{"compound": "RbBeF3", "space_group": "P212121", "system": "(001) slab, 12.5 Å film", "method": "DFT (r2SCAN)", "surface energy [J m⁻²]": 0.16}
{"compound": "Ca2Br3Cl", "space_group": "Pm", "system": "Bi substituting for Ca (next to 5 Br and 1 Cl), 1 in 8", "method": "r²SCAN+rVV10", "total magnetization of the cell [μB]": 1, "highest spin magnetic moment among all atomic sites [μB]": 0.440}
{"compound": "KNaMg2Bi2", "space_group": "P4mm", "system": "neutral K vacancy, 24-atom cell, from the pure elements", "method": "TPSS", "remark": "doubtful: it includes the strain energy of another functional's geometry", "energy of formation [eV]": 1.67}
{"compound": "Ti2Ru", "space_group": "I4/mmm", "system": "(100) slab, 4.6 Å film", "method": "r²SCAN+rVV10", "D(E) averaged from about 0.2 eV below to about 0.2 eV above EF [states/eV per atom]": 1.305}
{"compound": "ScInMnSe3", "space_group": "Cmcm", "system": "Tl substituting for In, 1 in 6", "method": "hybrid DFT (HSE06)", "remark": "not the ground state", "D(E) averaged from about 0.4 eV below to about 0.4 eV above EF [states/eV per atom]": 0.030, "spin polarisation near the Fermi level [%]": -65.04, "total magnetization of the cell [μB]": 30, "highest spin magnetic moment among all atomic sites [μB]": 4.322}
{"compound": "InP", "system": "Y substituting for In, 1 in 16", "lab value": "undoped InP (zinc blende, F-43m): band gap = 1.34 eV (300 K)", "method": "hybrid DFT (HSE06)", "calculated widest gap in the density of states around EF [eV]": 1.559, "calculated gap between the highest occupied and lowest unoccupied levels [eV]": 1.559}
{"compound": "Sc2PBi", "space_group": "R-3m", "system": "(11-20) slab, 5.7 Å film", "method": "DFT (r2SCAN)", "D(E) averaged from about 0.2 eV below to about 0.2 eV above EF [states/eV per atom]": 0.594}
{"compound": "LaFe2Si", "system": "(11-20) film, about 8 Å thick (on the ordered crystal's own axes), with Mn for the outermost Fe", "method": "HSE12s", "D(E) averaged from about 0.2 eV below to about 0.2 eV above EF [states/eV per atom]": 0.455, "spin polarisation near the Fermi level [%]": -29.64, "highest spin magnetic moment among all atomic sites [μB]": 4.083}
{"compound": "PdAgO2", "space_group": "P2/m", "system": "neutral Pd vacancy (6-fold site), 24-atom cell", "method": "DFT (PBEsol)", "calculated widest gap in the density of states around EF [eV]": 0.255, "calculated gap between the highest occupied and lowest unoccupied levels [eV]": 0.000}
{"compound": "Al", "space_group": "R-3m", "system": "(10-10) slab, 10.7 Å film", "method": "DFT (r2SCAN)", "D(E) averaged from about 0.2 eV below to about 0.2 eV above EF [states/eV per atom]": 0.416}
{"compound": "Hf2TiIrO8", "system": "slab cut parallel to the (010) plane, about 10 Å thick ({110} on the underlying tetragonal axes)", "method": "DFT (PBEsol)", "unit-cell edge length a [Å]": 6.154, "lattice parameter b [Å]": 6.643, "mean nearest-neighbor separation [Å]": 1.943, "out-of-plane distance between the outermost atoms [Å]": 9.396}
{"compound": "LuPd2Si2", "space_group": "I4/mmm", "system": "neutral Pd interstitial, 25-atom cell, from the pure elements", "method": "DFT (r2SCAN)", "energy of formation [eV]": 1.39}
{"compound": "HfZrIr2W2", "space_group": "Imm2", "method": "DFT (r2SCAN)", "theoretical density [g/cc]": 16.21, "mean nearest-neighbor separation [Å]": 2.746, "unit-cell edge length a [Å]": 5.115, "lattice parameter b [Å]": 5.451, "cell parameter along the c axis [Å]": 7.506, "average distance from W to its 6 nearest neighbors [Å]": 2.618}
{"compound": "Ba2PbBr3I3", "space_group": "P-62m", "method": "PET-OMat-S+D3(BJ) (machine-learned potential)", "single-crystal elastic constant C44 [GPa]": 18.61, "largest normal-mode wavenumber at the simulation cell's Brillouin-zone center [cm-1]": 130.2, "Hill-averaged Poisson ratio": 0.292, "vL (polycrystal) [km/s]": 2.956, "shear sound speed (polycrystalline) [km/s]": 1.603, "elastic Debye temperature θD [K]": 162.9}
{"compound": "SnTiPtSe6", "space_group": "P312", "method": "r²SCAN+D3(BJ)", "average volume per atom [Å³ per atom]": 24.0}
{"compound": "Mg3TiRh4", "space_group": "R-3m", "system": "(11-20) slab, 8.7 Å film", "method": "r²SCAN+D3(BJ)", "vacuum work function [eV]": 4.27}
{"compound": "Bi2S2Se", "space_group": "R-3m", "system": "ultrathin sheet, 2 layers", "method": "r²SCAN+D4", "ionization potential [eV]": 6.42}
{"compound": "La2PdCu3Zn4", "space_group": "P-4m2", "system": "Au substituting for Cu (5-fold site), 1 in 12", "method": "DFT (PBEsol)", "D(E) averaged from about 0.4 eV below to about 0.4 eV above EF [states/eV per atom]": 0.659}
{"compound": "TiNb", "space_group": "P4/mmm", "system": "(110) surface, 14.5 Å film", "method": "WC", "D(E) averaged from about 0.2 eV below to about 0.2 eV above EF [states/eV per atom]": 1.579}
{"compound": "HfTi4C2N3", "space_group": "I4mm", "system": "(110) slab, 4.3 Å film", "method": "DFT (PBEsol)", "vacuum work function [eV]": 2.93}
{"compound": "MnPt8", "space_group": "I4/mmm", "system": "neutral Pt vacancy (next to 2 Mn and 10 Pt), 27-atom cell", "method": "DFT (PBEsol)", "mean outward NN displacement Δr around the defect [Å]": -0.059, "largest host-atom relaxation distance [Å]": 0.080}
{"compound": "Sc2TiAs3", "space_group": "I4/mmm", "system": "(110) slab, 10.6 Å film", "method": "DFT (r2SCAN)", "vacuum work function [eV]": 3.95}
{"compound": "AlN", "system": "Ru substituting for Al, 1 in 36", "method": "r²SCAN+rVV10", "ΔE_sub [eV]": 7.04}
{"compound": "Sc3Pt2Ga3", "space_group": "P-62m", "system": "(10-10) slab, 6.1 Å film", "method": "optB88-vdW", "remark": "doubtful", "D(E) averaged from about 0.2 eV below to about 0.2 eV above EF [states/eV per atom]": 0.747}
{"compound": "Y4ZnC2Bi", "space_group": "P-6m2", "method": "optPBE-vdW", "D(E) averaged from about 0.2 eV below to about 0.2 eV above EF [states/eV per atom]": 0.766}
{"compound": "Ba5Ta4O15", "space_group": "P-3m1", "system": "Sc substituting for Ta (3-fold site), 1 in 4", "method": "SOGGA", "total magnetization of the cell [μB]": 2.001, "highest spin magnetic moment among all atomic sites [μB]": 0.526}
{"compound": "BaHf4S8", "space_group": "R-3m", "system": "neutral S vacancy (site 1 of 2), 26-atom cell", "method": "MS-PBEl", "D(E) averaged from about 0.4 eV below to about 0.4 eV above EF [states/eV per atom]": 0.427}
{"compound": "Co6SiGe3", "space_group": "Cm", "method": "DFT (r2SCAN)", "theoretical density [g/cc]": 8.174, "mean nearest-neighbor separation [Å]": 2.294, "unit-cell edge length a [Å]": 11.67, "lattice parameter b [Å]": 3.824, "cell parameter along the c axis [Å]": 6.629, "∠(a, c) of the conventional cell [°]": 124.6}
{"compound": "HgZn7Se8", "space_group": "Pm", "system": "Sb substituting for Se (site 3 of 8), 1 in 16", "method": "r²SCAN+D3(BJ)", "remark": "doubtful", "total magnetization of the cell [μB]": 0.334, "highest spin magnetic moment among all atomic sites [μB]": 0.077}
{"compound": "1T-TaS2", "space_group": "P-3m1", "method": "optB86b-vdW", "D(E) averaged from about 0.4 eV below to about 0.4 eV above EF [states/eV per atom]": 0.458}
{"compound": "La2PdCu3Ge4", "space_group": "P-4m2", "system": "neutral Cu vacancy (5-fold site), 30-atom cell", "method": "r²SCAN+SOC", "D(E) averaged from about 0.4 eV below to about 0.4 eV above EF [states/eV per atom]": 0.439}
{"compound": "AgSe2O5", "space_group": "P-1", "system": "Cu substituting for Ag, 1 in 4", "method": "rVV10", "ΔE_sub [eV]": -0.90}